Calculated properties

formula  symmetry  functional  EFG tensor eigenvalue Vzz for La [×10²¹ V/m²]  (Vxx − Vyy)/Vzz at the La site  magnitude of the La quadrupole coupling constant [MHz]  highest La NQR frequency [MHz]  EFG tensor eigenvalue Vzz for Y [×10²¹ V/m²]  (Vxx − Vyy)/Vzz at the Y site
La-Y-Rh compound LaY₂Rh₃  P-3m1  r2SCAN  0.18  0.00  0.887  0.190  0.36  0.00